{"formula": "Hf(NEtMe)4 adsorbed on Ru(0001), with a full layer of H in fcc hollows", "case": "coverage 0.63 per nm², reacted: HfC12H33N4 (with H from the surface, unbound)", "xc": "vdW-DF2", "remark": "not checked against measurements; other products may be lower", "reactive adsorption energy from the gas (negative if exothermic) [eV]": -1.29}
{"formula": "low-density a-InGaZnO4 (ρ = 4.75 g/cm³)", "case": "O atom (bonded to 1 In, 1 Ga and 2 Zn; 3.11 Å from the defect) at interstitial H (charge -1; as H on metal; nearest metals Zn at 1.6 Å, In at 2.1 Å, Zn at 2.1 Å, Ga at 3.0 Å and In at 3.2 Å)", "xc": "LAK on r²SCAN geometries", "remark": "such values missed their lab check; a learned potential made the glass; usually not the lowest form at this charge", "quadrupole coupling C_Q of ¹⁷O [MHz]": -2.87}
{"formula": "amorphous HfO2 with 6.7 OH/nm²", "case": "reaction O-H* + Hf(NEtMe)4 → O-Hf(NEtMe)3* + HNEtMe (Hf(NEtMe)4 = tetrakis(ethylmethylamido)hafnium) at a full inhibitor layer of (dimethylamino)trimethylsilane (bound by SiMe3(NMe2) + H* → SiC3H9* + C2H7N; 2.5 per nm²), less one molecule per cell,, 1.19 nm² cell", "xc": "HSE06-D3(BJ)//r²SCAN+rVV10", "remark": "not checked against measurements; one patch of a glass that a learned potential made", "reaction energy (from the separated reactants to the adsorbed products) [eV]": -1.74, "reaction energy (from the separated reactants to the separated products) [eV]": -2.14}
{"formula": "otherwise H-covered Si(001)-2×1", "case": "band of the symmetric Ge-Si stretch of Si bonded to two Cl and two Ge (mixed with the symmetric Si-Cl stretch of Cl bonded to Si; motion of the slab's own bonds; one mode per cell) at the reacting site after the step SiCl2(g) → SiCl2* (at the two atoms of one dimer (bare Ge and bare Ge)), 2.4 nm² cell", "xc": "DFT (PBEsol)", "remark": "the product may have lower forms", "mean length of the stretching bonds [Å]": 2.352}
{"formula": "gas-phase ligand exchange MoH2Cp2 + SiH2I2 → MoHCp2I + SiH3I", "xc": "PBE0-D3(BJ)//ωB97X-D3(BJ)", "remark": "not checked against measurements", "reaction enthalpy at 298 K [kJ/mol]": -9.5}
{"formula": "hydroxylated (0001) surface of α-Al2O3 with a bridging OH density of 15.3 nm⁻²", "case": "reaction O-AlEt2* + H2O → O-AlEt(OH)* + C2H6 (co-reactant's ligand exchange; following O-H* + AlEt3 → O-AlEt2* + C2H6; the grafted Al is bonded to one O and one OH of the surface), 1.37 nm² cell", "xc": "r²SCAN+rVV10", "zero-point correction to the activation barrier (from the adsorbed state) [eV]": -0.11, "zero-point correction to the transition-state energy (relative to the separated reactants) [eV]": -0.02, "zero-point correction to the adsorption energy before reaction [eV]": 0.09, "zero-point correction to the reaction energy (from the separated reactants to the separated products) [eV]": 0.11}
{"formula": "Ti", "sg": "P63/mmc", "case": "B–vacancy complex", "xc": "RPBE on rescaled r²SCAN geometries", "remark": "not checked against measurements", "log10 of the vacancies per host atom needed to trap half of the B (100 °C)": -12.4, "log10 of the vacancies per host atom needed to trap half of the B (400 °C)": -7.4, "log10 of the vacancies per host atom needed to trap half of the B (800 °C)": -5.1}
{"formula": "SiO2(101) (α-cristobalite) with 4.9 F nm⁻²", "case": "reaction Si* + F* + HBr(g) → SiBr* + HF(g) at a top Si atom (originally bonded to 3 O and 1 F), 1.63 nm² cell", "xc": "HSE06-D3(BJ)//r²SCAN+rVV10", "remark": "not checked against measurements", "reaction energy of the ligand's uptake [eV]": 0.45}
{"formula": "isolated system of one neutral palladium atom and one neutral tantalum atom", "case": "lowest electronic state found, relative to the separate atoms", "xc": "scalar-relativistic CCSD(T)", "remark": "not checked against measurements; lacks spin-orbit coupling, which matters here; less sure, as one determinant describes the pair poorly", "interaction energy (2 Å apart) [eV]": -1.926, "interaction energy (2.2 Å apart) [eV]": -2.647}
{"formula": "isolated slab with 8 metal-atom layers built from bulk ferroelectric Pca21 ZrO2 in the (011) orientation", "case": "polar axis c, at -1.5% biaxial strain, with 1 × (OH⁻ added on the positive face and H⁺ added on the negative face) per 37 Å² cell", "xc": "r²SCAN+rVV10", "remark": "the same calculation in HSE06 missed its lab check; sensitive to the arrangement of H; the k-mesh can miss a band edge", "ionisation energy (from the bulk band edge, polarization's positive face) [eV]": 7.18, "ionisation energy (from the bulk band edge, polarization's negative face) [eV]": 6.29}
{"formula": "polar o-HfO2 with 6.25% of the cations replaced by Er and 1.56% of the O sites left vacant as compensation", "case": "(001) film at 0% biaxial strain, one quasi-random Hf30Er2O63 cell, single domain, axis 1 the long one and 3 along the polarization as counted from fluorite", "xc": "r2SCAN meta-GGA", "remark": "not checked against measurements", "piezoelectric constant d33,f of a clamped film (along its normal) [pm/V]": -3.03}
{"formula": "MoI adsorbed on Mo(110) already carrying 6.2 O adatoms per square nanometre", "case": "1.12 nm² cell", "xc": "r²SCAN+rVV10//rev-vdW-DF2", "remark": "the same calculation in rev-vdW-DF2 missed its lab check on clean surfaces; an adsorbed state may be short-lived", "change in adsorption energy from the clean surface (positive if weaker) [eV]": 1.25}